{"formula": "Ag2GaBS4", "sg": "I-4", "xc": "phonons at Γ and the response to a field (r2SCAN+rVV10)", "static dielectric constant used in AMSET": 9.2, "effective polar-mode energy E_po [meV]": 36}
{"formula": "Cu2MgSiTe4", "sg": "I-42m", "xc": "phonons at Γ and the response to a field (r2SCAN)", "static dielectric constant used in AMSET": 10.8, "effective polar-mode energy E_po [meV]": 31}
{"formula": "tetragonal CuLuAsO (201)", "sg": "P4/nmm", "xc": "DFT-r2SCAN", "vacuum work function [eV]": 4.08}
{"formula": "triclinic Ag3GeO4", "sg": "P-1", "case": "element: Ag", "xc": "r2SCAN, harmonic", "one-dimensional root-mean-square displacement of silver at 298 K from r2SCAN [Å]": 0.143}